crystal & space group & case & functional & remark & substitution energy [eV] \\
\hline
3R-niobium diselenide & - & S substituting for Se (site 1 of 2), 1/32 substitution & r²SCAN+D3(BJ) & doubtful: the cells may differ in a second way, such as a distortion that only some of them made, so their differences needn't come from the stated change & -0.6 \\
W₃V₂C₂N₃ & No. 156 & Mo substituting for W (site 3 of 3), 1/12 substitution & DFT-HSE06 & - & -0.2 \\
Al3N2P & I-4m2 & Se substituting for P, 1 in 9 & DFT (LDA) & doubtful: it includes the strain energy of another functional's geometry & 0.2 \\
In3PAsSb & P-4m2 & Mg substituting for In (next to 2 As and 2 P), 1 in 12 & DFT (LDA) & - & 0.0 \\
La2Ir4RhGe3 & C222 & Fe substituting for Ir (site 1 of 3), 1 in 12 & DFT-r2SCAN & - & 1.8 \\
GaBP₂ & No. 156 & Zn substituting for B (site 2 of 2), 1/8 substitution & vdW-DF-cx & doubtful: it includes the strain energy of another functional's geometry & 0.1 \\
germanium disulfide (GeS₂) & No. 122 & W substituting for Ge, 1/10 substitution & MS-B86bl & doubtful: it includes the strain energy of another functional's geometry & 1.1 \\
RuAl2 & Fddd & Pb substituting for Ru, 1 in 8 & DFT (LDA) & doubtful: it includes the strain energy of another functional's geometry & 6.1 \\
LaVO4 & P21/c & S substituting for O (site 2 of 4), 1 in 16 & OFR2 & doubtful: it includes the strain energy of another functional's geometry & 3.3 \\
NbZrO₄F & No. 17 & S substituting for O (next to 1 Nb), 1/16 substitution & DFT-r2SCAN & - & 3.5 \\
RbCsAs₃ & No. 69 & Sr substituting for Cs, 1/6 substitution & MS0 & doubtful: it includes the strain energy of another functional's geometry & 0.5 \\
ordered YSe₀.₇₅S₀.₂₅ & No. 221 & La substituting for Y (next to 6 Se), 1/16 substitution & optB88-vdW & doubtful: it includes the strain energy of another functional's geometry & -0.1 \\
SrTa4O11 & P6322 & S substituting for O (site 2 of 3), 1 in 22 & DFT-HSE06 & - & 4.1 \\
La₈As₃P₃N & No. 166 & O substituting for P, 1/6 substitution & MACE-MPA-0 (machine-learned potential) & - & -1.9 \\
Ga₈Te₄SeS₃ & No. 6 & P substituting for Te (site 4 of 4), 1/8 substitution & PET-OMat-S (machine-learned potential) & doubtful: it includes the strain energy of another functional's geometry & 0.8 \\
CdZnSi2As4 & I-4 & Tl substituting for Cd, 1 in 5 & DFT-PBEsol & - & 1.4 \\
Ag2GeSbS4 & Pmn21 & Se substituting for S (site 2 of 3), 1 in 16 & PET-OMat-S (machine-learned potential) & - & 0.0 \\
ZnScMg₂ & No. 99 & Al substituting for Zn, 1/8 substitution & BEEF-vdW & - & 0.1 \\
V4Cr3Ir & P4/mmm & Hf substituting for V, 1 in 16 & DFT-r2SCAN & - & 1.0 \\
Rh₆ScP₄ & No. 174 & Pt substituting for Rh (11-fold site), 1/18 substitution & DFT-HSE06 & - & 0.7 \\
PtSSe & - & I substituting for Se in a sheet, 1/12 substitution & DFT-r2SCAN & - & 1.3 \\
sodalite-type tetracalcium trialuminate & - & Ti substituting for Al, 1/12 substitution & DFT-HSE06 & doubtful: it includes the strain energy of another functional's geometry & 1.2 \\
TaHf₂S₅Te & No. 1 & Se substituting for S (site 2 of 5), 1/20 substitution & vdW-DF-C09 & doubtful: it includes the strain energy of another functional's geometry & 0.7 \\
BiLa₆Sb₃Te₂ & No. 2 & Ba substituting for La (next to 1 Bi, 3 Sb and 2 Te), 1/18 substitution & DFT-r2SCAN & - & 0.2 \\